First-principles data

When Ta$_{3}$Cr$_{2}$Mo$_{4}$ in #164 is calculated with r2SCAN, the mass density is 12.31 g/cm3, the mean nearest-neighbour (NN) spacing is 2.667 Å, the lattice parameter a is 4.448 Å, the unit-cell edge length c is 8.115 Å and the ⟨d⟩ from the Cr site to its 14 NNs is 2.895 Å.

When Ba$_{3}$Sc$_{2}$Cr$_{2}$As$_{2}$O$_{5}$ in #139 ((100) plane strained biaxially by -3%, remaining dimensions unchanged) is calculated with PBEsol+DMFT, the max. long-lived d moment (PM state) is 3.651 Bohr magnetons and the maximum instantaneous local moment of a d shell is 3.887 Bohr magnetons.

When LuAu$_{2}$Sn in #225 is calculated with MACE-MPA-0 (machine-learned potential), the heat of formation is -0.64 eV/atom.

When TiRuFeAl in #216 is calculated with SCAN+rVV10, the magnetic moment per atom is 0.22 μ_B/atom.

We ran PBEsol on Zr$_{2}$MnCu in #71 and found that its DOS within ~0.4 eV of E$_{F}$ is 0.882 states/eV per atom.

As measured, unstrained TaP (NbAs type, I41md) has a = 3.319, c = 11.341 Å and a density of 10.9 g/cm³. When TaP in #109 (uniaxial strain ∥ [001]: +2%) is calculated with r2SCAN, the lattice parameter a is 3.304 Å, the unit-cell edge length c is 11.64 Å, the mass density is 11.07 g/cm3, the mean nearest-neighbour (NN) spacing is 2.534 Å, the minimum first-shell coordination distance d$_{min}$ of Ta is 2.534 Å and the maximum first-shell bond length around tantalum is 2.540 Å.

We ran PBEsol on B5AlP5As in P3m1 (+3% uniaxial strain along [11-20], other dimensions held) and found that its DOS within ~0.4 eV of E$_{F}$ is 0.084 states/eV per atom, its energy difference ΔE with respect to the unstrained lattice is 8.732 meV per atom and its uniaxial normal stress (compression negative) is 7.461 GPa.

We ran PBEsol+DMFT on TiAg2Al in P4/mmm (on the lattice of TiCu2Al) and found that its max. long-lived d moment (PM state) is 0.460 Bohr magnetons, its maximum instantaneous local moment of a d shell is 1.725 Bohr magnetons and its quasiparticle mass enhancement 1/Z is 1.391.

When FePt4PdSb in P4/mmm is calculated with SevenNet-0 (machine-learned potential), the bulk elastic modulus is 165 GPa.

We ran HSE06 on Na2TlPS4 in I-42m and found that its theoretical bandgap is 3.73 eV.

When CdZn$_{7}$S$_{6}$Se$_{2}$ in #156 is calculated with LDA, the m$_{e}$* is 0.14 m0.

We ran PBEsol on MnP$_{2}$ in #191 (remark: not the ground state) and found that its magnetic moment per atom is 0.00 μ_B/atom.

We ran PET-OMat-S+D3(BJ) (machine-learned potential) on HfSn$_{2}$SSe$_{5}$ in #156 and found that its heat of formation is -0.75 eV/atom.

We ran HSE06 on AgFe$_{2}$SbTe$_{4}$ in #121 (remark: not the ground state) and found that its largest single-site spin moment (m$_{max}$) is 3.631 Bohr magnetons.

When C$_{8}$H$_{10}$N$_{2}$ in #14 (pressurized to 6 GPa) is calculated with optB88-vdW, the m$_{h}$* (harmonic average over directions) is 1.326 m0.

When PVO4 in Cmcm is calculated with r2SCAN, the magnetic moment per atom is 0.33 μ_B/atom.